First-principles data

compound & symmetry & system & theory & remark & result \\
\hline
AlCoO₆Os & P-31c, trigonal & - & r2SCAN+U & - & enthalpy of formation -1.74 eV/atom \\
HfO₆TeZn & P-31c, trigonal & - & r2SCAN & - & EFG tensor eigenvalue V_zz for Zn 0.78 ×10²¹ V/m²; EFG asymmetry (Zn) 0.00; magnitude of e²qQ/h at the Zn site 2.31 MHz; highest zero-field quadrupole resonance frequency of the Zn nuclei 0.694 MHz; EFG tensor eigenvalue V_zz for Hf 24.9 ×10²¹ V/m²; EFG asymmetry (Hf) 0.00 \\
FeLaSi₂ & P2₁/m, monoclinic & - & r2SCAN & - & magnetization M 0.00 μ_B/atom \\
AuInS & P21/c & - & r2SCAN & - & EFG tensor eigenvalue V_zz for In -17.0 ×10²¹ V/m²; EFG asymmetry (In) 0.58; magnitude of e²qQ/h at the In site 317 MHz; highest zero-field quadrupole resonance frequency of the In nuclei 51.4 MHz; EFG tensor eigenvalue V_zz for S -3.67 ×10²¹ V/m²; EFG asymmetry (S) 0.82 \\
AuAsS & Pca21 & - & r2SCAN+rVV10 & - & in-plane m_e* 0.34 m_0; conduction-band density-of-states effective mass 0.70 m_0; effective density of states at the conduction band edge at 300 K 1.5e+19 cm^-3; energy separation between the two lowest conduction bands 0.14 eV; m_h 0.55 m_0; effective hole mass in the layer plane 0.79 m_0 \\
CuSe₄Sn₂Sr & Cmcm, orthorhombic & 119Sn Mössbauer spectrum & r2SCAN+rVV10 & - & chemical isomer shift of tin relative to SnO₂ or CaSnO₃ 3.33 mm/s; quadrupolar splitting for Sn 0.20 mm/s; EFG tensor eigenvalue V_zz for Sn -2.16 ×10²¹ V/m²; EFG asymmetry (Sn) 0.76 \\
Mn2ScInO6 & R3 & - & r2SCAN+U & - & G-modulus 74.9 GPa; Young's modulus 197 GPa; lateral contraction ratio ν 0.31; ρ_calc 5.43 g/cm^3; bulk modulus of elasticity 171 GPa; universal elastic anisotropy (A_U) 0.12 \\
Sr2PdPt3Ge4 & P-4m2 & - & r2SCAN & metallic, and in good metals electrons carry most of the heat & K/μ 3.17; speed of sound (longitudinal) 3.97 km s⁻¹; transverse sound velocity 1.87 km s⁻¹; average sound velocity 2.10 km s⁻¹; Debye temperature (Θ_D) 232 K; κ_ph,min 0.59 W/mK \\
Fe₃H₆KO₁₄Se₂ & R-3m, rhombohedral & - & r2SCAN+U & - & depth of the other spin channel's band edge below the valence band maximum 0.50 eV; opposite-spin conduction band edge above the CBM 0.15 eV \\
Hf3Zr3Sn2 & Pmmm & - & r2SCAN & - & occupation n_5d per Hf atom 3.0; hafnium 5d band centre (filled states only, Fermi level at zero) -1.75 eV; occupation n_4d per Zr atom 3.2; zirconium 4d band centre (filled states only, Fermi level at zero) -1.66 eV; occupation n_5s per Sn atom 1.2; tin 5s band centre (filled states only, Fermi level at zero) -8.39 eV \\
Nb₂O₇Sn₂ pyrochlore & - & 119Sn Mössbauer spectrum & r2SCAN & - & chemical isomer shift of tin relative to SnO₂ or CaSnO₃ 4.23 mm/s; quadrupolar splitting for Sn 2.01 mm/s; EFG tensor eigenvalue V_zz for Sn -24.2 ×10²¹ V/m²; EFG asymmetry (Sn) 0.00 \\
Ta2Pd9Ga & P4/mmm & - & r2SCAN & - & density of states at the Fermi energy including spin-orbit interaction 0.55 per eV per atom \\
AuSn₃Te₂ & I4/mmm, tetragonal & - & r2SCAN+rVV10 & - & occupation n_5s per Te atom 1.8; tellurium 5s band centre (filled states only, Fermi level at zero) -11.60 eV; occupation n_5p per Te atom 4.2; tellurium 5p band centre (filled states only, Fermi level at zero) -3.26 eV \\
AlCr3VTe8 & R3m & - & r2SCAN+rVV10 & - & ρ_calc 5.96 g/cm^3 \\
Ca₂CuIrN & P4/mmm, tetragonal & - & r2SCAN & - & EFG tensor eigenvalue V_zz for Ca -4.15 ×10²¹ V/m²; EFG asymmetry (Ca) 0.66; magnitude of e²qQ/h at the Ca site 4.10 MHz; highest zero-field quadrupole resonance frequency of the Ca nuclei 0.837 MHz; EFG tensor eigenvalue V_zz for Cu -0.62 ×10²¹ V/m²; EFG asymmetry (Cu) 0.00 \\
Zr3CBi & Cmmm & - & r2SCAN & - & density of states at the Fermi level 0.63 per eV per atom \\
CaRh4B & P6/mmm & - & r2SCAN & - & reflectance at 450 nm 61 %; reflectance at 550 nm 59 %; reflectance at 633 nm 64 %; reflectance at 650 nm 64 % \\
C₉H₇AgBF₄N₇ & P2₁/m, monoclinic & - & r2SCAN+rVV10 & - & C44 0.5 GPa; C55 6.8 GPa; C66 9.9 GPa; C15 -5.8 GPa; C25 -7.8 GPa; C35 -0.5 GPa \\
GeRh₈Sb₂ & Immm, orthorhombic & - & r2SCAN & - & bare conduction-electron plasma energy E_p 2.84 eV; unscreened plasma energy (minimum over polarisation directions) 2.45 eV; first (lowest) plasmon energy 14.81 eV; −Re(ε)/Im(ε) at a wavelength of 633 nm 0.26; solar energy absorption of an opaque layer 35 %; luminous transmittance T_lum for a 10 nm thin film 13 % \\
Y7Co2Se2 & Imm2 & - & r2SCAN & - & minimum Y–Co interatomic distance 2.83 angstrom; minimum Y–Se interatomic distance 2.98 angstrom \\
AlPd₃Sr₃ & C2/m, monoclinic & - & r2SCAN & - & calculated bandgap energy 0.00 eV \\
CoRu₂Sc₃Sn₃ & P-62m, hexagonal & - & r2SCAN & - & mean Bader charge on scandium atoms 1.53 e; mean Bader charge on cobalt atoms -0.77 e; mean Bader charge on ruthenium atoms -1.49 e; mean Bader charge on tin atoms -0.28 e \\
Cu₂Ga₃Sc₃ & Cmcm, orthorhombic & - & r2SCAN & - & volume 17.3 Å3/atom \\
β-Sr2CrO4 & Pna21 & - & r2SCAN+U & - & mean Bader charge on strontium atoms 1.62 e; mean Bader charge on chromium atoms 1.92 e; mean Bader charge on oxygen atoms -1.29 e \\